Computed values

Within DFT-r2SCAN, Pd$_{2}$Pt$_{3}$Sb$_{2}$ (#12) is found to have a spectral width of the indefinite-permittivity range of 0.00 eV and an average imaginary part of the interband relative permittivity (800–2500 nm) of 46. Within DFT-r2SCAN, Ba$_{2}$PdZn$_{4}$Ga$_{3}$ (#115) is found to have a spectral width of the indefinite-permittivity range of 0.00 eV and an average imaginary part of the interband relative permittivity (800–2500 nm) of 35. Within DFT-r2SCAN, Sr2Au5Si3 (Ibam) is found to have a spectral width of the indefinite-permittivity range of 0.00 eV and an average imaginary part of the interband relative permittivity (800–2500 nm) of 46. Within r2SCAN+rVV10, La$_{6}$SbP$_{2}$S$_{3}$ (#12) is found to have a spectral width of the indefinite-permittivity range of 0.00 eV and an average imaginary part of the interband relative permittivity (800–2500 nm) of 3.1. Rh$_{2}$CuZn$_{8}$ (#71) was studied in DFT-r2SCAN, where its spectral width of the indefinite-permittivity range equals 0.00 eV and its average imaginary part of the interband relative permittivity (800–2500 nm) equals 52. CoN$_{2}$Se$_{2}$ (#12) was studied in r2SCAN+rVV10, where its spectral width of the indefinite-permittivity range equals 0.20 eV and its average imaginary part of the interband relative permittivity (800–2500 nm) equals 5.3. Within DFT-r2SCAN, Pd$_{6}$Zn$_{2}$P (#189) is found to have a spectral width of the indefinite-permittivity range of 0.00 eV and an average imaginary part of the interband relative permittivity (800–2500 nm) of 43. ScZrRhZn (#99) was studied in DFT-r2SCAN, where its spectral width of the indefinite-permittivity range equals 0.00 eV and its average imaginary part of the interband relative permittivity (800–2500 nm) equals 30. Within DFT-r2SCAN, Rh$_{2}$AuGe$_{4}$ (#166) is found to have a spectral width of the indefinite-permittivity range of 0.00 eV and an average imaginary part of the interband relative permittivity (800–2500 nm) of 35. Within DFT-r2SCAN, La$_{2}$Ni$_{2}$In (#65) is found to have a spectral width of the indefinite-permittivity range of 0.00 eV and an average imaginary part of the interband relative permittivity (800–2500 nm) of 37. Mg$_{3}$IrGa (#59) was studied in DFT-r2SCAN, where its spectral width of the indefinite-permittivity range equals 0.00 eV and its average imaginary part of the interband relative permittivity (800–2500 nm) equals 19. Within r2SCAN+rVV10, Y$_{6}$Sb$_{3}$As$_{2}$Se (#12) is found to have a spectral width of the indefinite-permittivity range of 0.00 eV and an average imaginary part of the interband relative permittivity (800–2500 nm) of 2.9.